Crystal & Space group & Case & Method & Remark & Result \\
\hline
thortveitite-type In2Ge2O7 & C2/m, No. 12 & Si substituting for Ge (Si_Ge), 1 of 6 replaced & DFT (r2SCAN) & - & substitution energy -3.6 eV \\
RbSO4F & P-1 & P substituting for S, 16.7% P & hybrid DFT (HSE06) & - & theoretical widest gap near the Fermi level 3.493 eV; theoretical gap between filled and empty levels 2.286 eV; net spin moment of the cell 1 μB; largest spin moment on one atom 0.419 μB \\
La4Y2O9 & P1 & F substituting for O (site 8 of 9), 1 in 18 & hybrid DFT (HSE06) & - & theoretical widest gap near the Fermi level 3.780 eV; theoretical gap between filled and empty levels 1.166 eV; net spin moment of the cell 1 μB; largest spin moment on one atom 0.066 μB \\
Ti2N2O & Cmc2_1, No. 36 & - & DFT (PBEsol) & - & formation energy -1.9 eV per atom \\
ordered AlP0.25As0.25Sb0.5 & P3m1, No. 156 & Ti substituting for Al (Ti_Al) (next to 1 As and 3 Sb), 1 of 36 replaced & DFT (PBEsol) & - & net spin moment of the cell 0.902 μB; largest spin moment on one atom 0.568 μB \\
ZrY14La & P4/mmm, No. 123 & neutral La-on-Y antisite (La_Y) (site 4 of 5), 32-atom cell, μi = μi(pure element) & hybrid DFT (HSE06) & doubtful: it includes the strain energy of another functional's geometry & formation energy 0.0 eV \\
AlNb4GeC2 & P-6m2, No. 187 & (11-20)-oriented surface, d_slab = 4.7 Å & r2SCAN+D3(BJ)-ATM & doubtful & density of states within about 0.2 eV of the Fermi level 0.364 states/eV per atom \\
La8Al2Ge & C2/m & (001) surface, 6.7 Å film & hybrid DFT (HSE06) & - & density of states within about 0.2 eV of the Fermi level 0.832 states/eV per atom \\
monoclinic wolframite NbScO4 & - & - & mBEEF & doubtful: it includes the strain energy of another functional's geometry & formation energy -3.4 eV per atom \\
Mo3W2Nb4 & P-3m1, No. 164 & Hf substituting for Nb (Hf_Nb) (14-fold site), 1 of 16 replaced & DFT (PBEsol) & - & substitution energy 0.2 eV \\
ordered Hf0.4Zr0.6S1.4Se0.6 & Cm, No. 8 & - & rVV10 & - & hole mass (harmonic mean over directions) 0.321 m_e \\
Y4SiAs2Se & I-4m2, No. 119 & Sb substituting for Se (Sb_Se), 1 of 8 replaced & r2SCAN-L & - & density of states within about 0.4 eV of the Fermi level 0.232 states/eV per atom \\
Bi2AuY & P4/mmm, No. 123 & neutral missing Au atom (v_Au), 32-site supercell & DFT (r2SCAN) & - & density of states within about 0.4 eV of the Fermi level 0.452 states/eV per atom \\
ordered AlP0.5As0.5 & Pca2_1, No. 29 & (100)-oriented surface, d_slab = 6.8 Å & sX-LDA & doubtful: it includes the strain energy of another functional's geometry & surface energy 0.6 J/m² \\
CoTiGe & Pnma, No. 62 & - & PET-OMat-S (machine-learned potential) & - & bulk modulus 156 GPa \\
PdSe & R3m & (11-20) surface, 15.9 Å film & DFT (r2SCAN) & - & mean distance to the nearest neighbour 2.517 Å; distance between the film's outermost nuclei 14.49 Å; shortest distance between two atoms 2.482 Å \\
Ir3Mo & P6_3/mmc, No. 194 & Zr substituting for Ir (Zr_Ir), Zr doping level: 5.56% & DFT (r2SCAN) & - & density of states within about 0.4 eV of the Fermi level 0.667 states/eV per atom \\
Pd3PtW2 & - & slab cut parallel to the (110) plane, ~9 Å thick, indexed on the ordered crystal's axes, outermost Pd replaced by Ag & WC & - & density of states within about 0.2 eV of the Fermi level 0.601 states/eV per atom \\
AlNi4Ta2Ge5 & I4/mmm, No. 139 & - & hybrid DFT (HSE06) & - & volume 14 Å³ per atom \\
ordered ZrIn0.5Al0.5 & I-4m2, No. 119 & (100)-oriented surface, d_slab = 4.1 Å & DFT (PBEsol) & - & surface energy 1.7 J/m² \\
ordered TiTa0.5Nb1.5 & P-1, No. 2 & (010)-oriented surface, d_slab = 10.7 Å & DFT (r2SCAN) & - & work function 3.7 eV \\
In6YLa & P4/mmm, No. 123 & Zn substituting for In (Zn_In) (next to 8 In, 2 La and 2 Y), 1 of 24 replaced & DFT (r2SCAN) & - & lattice constant a 4.683 Å; lattice constant c 9.345 Å; mean distance from the doped site to its 12 nearest neighbours 3.266 Å; change in volume per atom -0.910 % \\
In3Ga4AsSb6 & Cm & neutral Sb vacancy (site 4 of 6), 42-atom cell, from the pure elements & SevenNet-l3i5 (machine-learned potential) & - & formation energy 1.9 eV \\
Zr2Ti2TeSe4S3 & Pm & - & r2SCAN+D3(BJ) & - & theoretical band gap 0.0 eV \\
Sc5P4O & I4, No. 79 & Ta substituting for Sc (Ta_Sc) (13-fold site), Ta doping level: 20% & SCAN & - & density of states within about 0.4 eV of the Fermi level 0.431 states/eV per atom \\
BaBePH & P3m1 & (11-20) surface, 9.9 Å film & hybrid DFT (HSE06) & - & ionization potential 4.0 eV \\
PtCo2Si2 & P4/mbm, No. 127 & - & MACE-MPA-0 (machine-learned potential) & - & lowest optical phonon at the zone centre (negative if imaginary) 49.60 cm⁻¹ \\
NiFe & - & (110) film, about 10 Å thick ({110} on the underlying cubic axes), with Mo for the outermost Fe & vdW-DF-cx & - & theoretical band gap 0.0 eV \\
ordered Mg0.75Zn0.25SiN2 & C2, No. 5 & - & DFT (r2SCAN) & - & mean electron effective mass 0.40 electron masses \\
ZrTaSn2S8 & P2/m & neutral Zr-on-Sn antisite (site 1 of 2), 24-atom cell, from the pure elements & r2SCAN+D3(BJ) & - & formation energy -3.2 eV \\
RuP3 & P-1, No. 2 & - & DFT (PBEsol) & - & volume 15 Å³ per atom \\
In4AuIrSr2 & Amm2, No. 38 & neutral In-on-Au antisite (In_Au), 32-site supercell & optB88-vdW & - & density of states within about 0.4 eV of the Fermi level 0.470 states/eV per atom \\